Computed values

Within r2SCAN, a Li dopant on a Si site in β-Lu2Si2O7 (substituted fraction x = 1/6) (remark: doubtful: the cell isn't fully relaxed) is found to have a net spin moment of the cell of 3 μB and a largest spin moment on one atom of 0.708 μB.
A Cr dopant on a Cu site in chalcopyrite CuAlS2 (space group I-42d) (substituted fraction x = 1/10) was studied in PBEsol, where its net spin moment of the cell equals 5 μB and its largest spin moment on one atom equals 3.683 μB.
Within AM05, neutral interstitial Cu in tetragonal Sr4PbO5 (space group I4) (supercell of 30 atoms) is found to have a net spin moment of the cell of 1.001 μB and a largest spin moment on one atom of 0.351 μB.
A neutral vacancy on the In sublattice (site 1 of 2) in tetragonal YSc2In3N6 (space group P4/mmm) (supercell of 48 atoms) was studied in PBEsol (remark: doubtful: the moment doesn't fit the electron count, so bands are partly filled on this k-mesh), where its net spin moment of the cell equals 0.633 μB and its largest spin moment on one atom equals 0.084 μB.
Within LDA, a neutral In vacancy (site 2 of 3) in In2GaN3 (space group P-4m2) (48-atom cell) is found to have a net spin moment of the cell of 2.933 μB and a largest spin moment on one atom of 0.817 μB.
I substituting for Cl in KAgOsCl6 (space group P312) (1 in 18) was studied in r2SCAN+rVV10, where its net spin moment of the cell equals 6 μB and its largest spin moment on one atom equals 1.492 μB.
Within r2SCAN, a Mg dopant on a Fe site in cubic Fr2NaFeCl6 (space group Fm-3m) (substituted fraction x = 1/4) is found to have a net spin moment of the cell of 14 μB and a largest spin moment on one atom of 3.983 μB.
Within mBEEF, a neutral vacancy on the Zn sublattice (site 2 of 2) in tetragonal Mg3Cd3Zn2S8 (space group P-4) (supercell of 32 atoms) is found to have a net spin moment of the cell of 2 μB and a largest spin moment on one atom of 0.311 μB.
A neutral vacancy on the Sr sublattice (next to 2 S and 4 Se) in monoclinic Sr4SSe3 (space group P2/c) (supercell of 32 atoms) was studied in BEEF-vdW (remark: doubtful: the moment doesn't fit the electron count, so bands are partly filled on this k-mesh), where its net spin moment of the cell equals 1.645 μB and its largest spin moment on one atom equals 0.182 μB.
Within BEEF-vdW, Pb substituting for Tl (site 1 of 2) in CsRbTl2I4 (space group P2/m) (1 in 8) is found to have a net spin moment of the cell of 1 μB and a largest spin moment on one atom of 0.303 μB.
Within TASK, neutral Ag on the Ti site in cubic Ag3InTiSe4 (space group P-43m) (supercell of 36 atoms) is found to have a net spin moment of the cell of 3 μB and a largest spin moment on one atom of 0.354 μB.
Within PBEsol, Co substituting for Nb in Nb2O5 (space group C2/m) (12.5% Co) is found to have a net spin moment of the cell of 4 μB and a largest spin moment on one atom of 2.216 μB.
La substituting for Sr (10-fold site) in Sr3SiO5 (space group I4/mcm) (1 in 12) was studied in r2SCAN (remark: doubtful), where its net spin moment of the cell equals 0.904 μB.
Ra substituting for Rb in RbCuO (space group I4/mmm) (1 in 12) was studied in PBEsol0 (remark: doubtful), where its net spin moment of the cell equals 0.250 μB and its largest spin moment on one atom equals 0.010 μB.
A vanadium dopant on a Si site (site 2 of 2) in coesite (SiO2) (substituted fraction x = 1/8) was studied in PBEsol, where its net spin moment of the cell equals 1 μB and its largest spin moment on one atom equals 0.752 μB.
Neutral interstitial As in trigonal BaVAsO6 (space group P312) (supercell of 27 atoms) was studied in PBEsol, where its net spin moment of the cell equals 3 μB and its largest spin moment on one atom equals 0.731 μB.